Computed values

With r²SCAN, we obtain for Y2FeB6 (Pbam) a plasma frequency ωp of 1.53 eV, an rms band velocity at the Fermi level of 2.84 ×10⁵ m/s, a ρ·λ of 64.8 ×10⁻¹⁶ Ω m², a minimum plasma frequency of 1.34 eV, a maximum plasma frequency of 1.66 eV and a ρ0λ along the best axis of 53.0 ×10⁻¹⁶ Ω m².

Calculations on Ru2I5Br (Amm2) with r2SCAN+rVV10 yield a plasma frequency ωp of 0.33 eV, an rms band velocity at the Fermi level of 1.13 ×10⁵ m/s, a ρ·λ of 625 ×10⁻¹⁶ Ω m², a minimum plasma frequency of 0.32 eV, a maximum plasma frequency of 0.34 eV and a ρ0λ along the best axis of 578 ×10⁻¹⁶ Ω m².

With r²SCAN, we obtain for V2IrSi2 (P4/mbm) a plasma frequency ωp of 1.84 eV, an rms band velocity at the Fermi level of 2.32 ×10⁵ m/s, a ρ·λ of 35.9 ×10⁻¹⁶ Ω m², a minimum plasma frequency of 1.58 eV, a maximum plasma frequency of 2.26 eV and a ρ0λ along the best axis of 23.9 ×10⁻¹⁶ Ω m².

With r²SCAN, we obtain for Sc4Ga3Si (Pmm2) a plasma frequency ωp of 3.10 eV, an rms band velocity at the Fermi level of 3.17 ×10⁵ m/s, a ρ·λ of 17.4 ×10⁻¹⁶ Ω m², a minimum plasma frequency of 2.45 eV, a maximum plasma frequency of 4.05 eV and a ρ0λ along the best axis of 10.2 ×10⁻¹⁶ Ω m².